Simulation summary

| crystal | symmetry | system | theory | IP [eV] |
|---|---|---|---|---|
| CrBr3 | R-3 | sheet, 2 layers | HSEsol | 7.5 |
| YSc2InN4 | I-4m2 | (100) surface, 11.6 Å film | HSE06 | 4.2 |